Simulation summary

a-InGaZnO (In:Ga:Zn = 5:1:6), O atom (bonded to 1 In and 3 Zn; 3.09 Å from the defect) at an O vacancy (charge +2; the missing O was bonded to 1 In and 3 Zn; nearest metals Zn at 1.8 Å, Zn at 2.4 Å, Zn at 2.5 Å, Zn at 2.9 Å and In at 3.2 Å) by r²SCAN (remark: such values missed their lab check; a learned potential made the glass) => quadrupole coupling C_Q of ¹⁷O -2.86 MHz, field-gradient asymmetry η 0.86
Sr-doped tetragonal HfO2 (P42/nmc, 6.25% cation substitution, 3.12% of O sites vacant for charge compensation) with dopants sequentially filling adjacent cation planes perpendicular to the b axis of the polar phase, Hf30Sr2O62 periodic cell, no epitaxial constraint, relaxed lattice by HSE06 on r²SCAN+rVV10 geometries (remark: the same calculation in r2SCAN+rVV10 missed its lab check; the tetragonal cell is distorted, and is tetragonal only on average) => energy relative to the polar Pca21 phase -14.8 meV per formula unit
unsupported (011) nanosheet comprising 8 cationic layers of orthorhombic Pca21-HfO2, top and bottom surfaces each with 3 adsorbed H2O per 37 Å² cell, polar direction c by r²SCAN on r²SCAN+rVV10 geometries (remark: not checked against measurements) => energy of the crystal that it was cut from relative to the bulk monoclinic (P21/c) phase 61.7 meV per cation
an extra K atom in amorphous InGaZnO4, charge +1, mean over cells' lowest sites by r²SCAN (remark: a learned potential made the glass) => Bader charge of K 0.83 e, net spin moment 0 μB
an isolated pair of neutral Zn and Sr atoms, lowest electronic state found, head-on collision, by centre-of-mass energy by scalar-relativistic PBE0 (remark: not checked against measurements) => distance of closest approach (at 1000 eV) 0.605 Å, distance of closest approach (at 3000 eV) 0.4213 Å
zinc- and niobium-codoped wurtzite GaN, with 4.17% and 2.08% of cation sites occupied, respectively, stress-free, Ga45Zn2NbN48 SQS supercell, one configuration, monodomain by HSE (remark: not checked against measurements) => elastic constant C11 354 GPa, elastic constant C12 133 GPa, elastic constant C13 99 GPa, elastic constant C33 381 GPa, elastic constant C44 96 GPa
SiO2 on the (0001) and (000-1) surfaces of 4H-SiC, C atom (bonded to 4 Si at 1.86 to 1.90 Å; 0.7 Å into the 4H-SiC from the interface at the C face (000-1) of 4H-SiC) in a stack by PBEsol ΔSCF on HSE06 geometries (remark: atoms' shifts narrowly missed their lab check; one small model of the interface) => core-level C 1s binding-energy shift (relative to the mean line inside the 4H-SiC) 0.20 eV, initial-state part of the C 1s shift (relative to the mean line inside the 4H-SiC) -0.02 eV, final-state (screening) part of the C 1s shift (relative to the mean line inside the 4H-SiC) 0.22 eV
BuSH adsorbed on amorphous Si2N2O with 1.7 NH2, 3.4 OH and 3.4 NH per nm², 0.85 intact molecules per nm² by HSE06-D3//r²SCAN+rVV10 (remark: not checked against measurements; one small patch, and a learned potential made the glass; the surface is metastable, as it has a lower form) => adsorption energy (negative if bound) -0.78 eV